Simulation summary

wurtzite GaN (P63mc), Fe on Ga's site next to interstitial N, charge 0, Cs symmetry, local vibrational mode: the 3rd highest of 4, in a phonon gap by RPBE at r2SCAN's lattice (remark: its lab check passed, but had no case like this) -> harm. freq. 473 cm⁻¹
an antiparallel bilayer of GaSe-type AlSe on HfSe2 in AbC BaaB stacking, sites lettered from the bottom, anions in capitals, strained to a common lattice by LDA (remark: not checked against measurements) -> energy relative to AbC AccA stacking 20.69 meV per unit cell, d<sub>int</sub> (distance between the layers' facing atomic planes) 3.115 Å, electrostatic potential difference (vacuum above minus vacuum below) 8.6 mV, in-plane rigid-layer mode frequency 10.9 cm⁻¹, out-of-plane rigid-layer mode frequency 28.3 cm⁻¹
initially bare monoclinic HfO2(-111), then modified (O replaced by 2 Cl: 3.1 per nm²), recoil ejection of Hf from the surface, kick along the outward normal to the Hf atom, which has 5 Hf-O and 1 Hf-Cl bonds to the surface and lies 2.63 Å below the highest atom, 1.31 nm² cell at 0 K by r2SCAN molecular dynamics (remark: not checked against measurements) -> outward E<sub>kin</sub> of HfO<sub>2</sub> after escape (estimate for 23.8 eV recoil) 0.93 eV, outward E<sub>kin</sub> of HfO<sub>2</sub> after escape (estimate for 33.51 eV recoil) 10.41 eV
HfO<sub>2</sub> (polar orthorhombic Pca2₁) doped with Nd on 6.25% of the cation sublattice and charge-balanced by vacancies on 1.56% of O sites, (111) film at -2% biaxial strain, one quasi-random Hf30Nd2O63 cell, uniform polarization reversal with the polar and spacer layers swapping roles by HSE06 on r2SCAN+rVV10 geometries (remark: 4f levels left out) -> calculated band-gap energy (at the transition state) 5.17 eV
β-gallium oxide (C2/m, No. 12), zinc dopant on a gallium site adjacent to a zirconium dopant on a gallium site, charge +1, spin 1/2, on the Ga site with 4 O at a mean 1.84 Å and the Ga site with 6 O at a mean 2.00 Å, about C1 symmetry, nucleus: Ga with 4 O at 1.83 to 1.87 Å, 3.19 Å from the atom with the most spin by HSE06 (remark: the isotropic part lacks core polarization) -> gallium-69 contact hyperfine constant -29.2 MHz, dipolar hyperfine coupling T(⁶⁹Ga) (A∥ = A<sub>iso</sub> + 2T) 0.60 MHz
gas-phase ligand exchange VOCl3 + Al(N(CH3)2)3 → VO(N(CH3)2)Cl2 + Al(N(CH3)2)2Cl by ωB97M-V//ωB97X-D3(BJ) (remark: not checked against measurements) -> ΔH<sub>r</sub>(T = 298 K) -103.8 kJ mol⁻¹, Δ<sub>r</sub>G(100 °C, 1 bar) -112.0 kJ mol⁻¹, Δ<sub>r</sub>G(200 °C, 1 bar) -114.1 kJ mol⁻¹, Δ<sub>r</sub>G(300 °C, 1 bar) -116.2 kJ mol⁻¹, Δ<sub>r</sub>G(400 °C, 1 bar) -118.3 kJ mol⁻¹
amorphous In-Ga oxide (In:Ga = 1:1), Ga atom (neighbours O at 1.81, 1.88 and 1.97 Å; H at 1.56 Å; nearest metal Ga at 2.77 Å; 1.56 Å from the defect) at an O vacancy holding one H (charge -1; as H on metal; the missing O was bonded to 1 In and 2 Ga; nearest metals Ga at 2.0 Å, Ga at 2.2 Å, In at 2.3 Å, In at 2.8 Å and In at 3.5 Å) by HSE06 on r2SCAN geometries (remark: such values missed their lab check; a learned potential made the glass; metals trap two of the electrons, and in HSE06 such forms are almost never as stable as charge +1; includes a lasting rearrangement of the glass) -> nuclear quadrupole coupling constant C_Q of ⁷¹Ga 34.5 MHz, quadrupolar asymmetry parameter η<sub>Q</sub> 0.60
Ge at the coincidence interface of Mo(110) with Ti-terminated TiN(111), most stable site, one solute atom per 0.98 nm², matched at 14:13 surface cells, rotated by 0.8°, TiN strained by 0.2% and -2.7% by r2SCAN (remark: an idealized interface, with no sites tried inside the TiN) -> shortest Ge–Ti interatomic distance involving the solute 2.70 Å, shortest Ge–Mo interatomic distance involving the solute 2.71 Å, Bader charge on the Ge solute atom -0.90 e, Hirshfeld-projected local moment on the Ge impurity atom 0.00 μ_B, V<sub>Voronoi</sub> of the Ge solute 16.3 Å³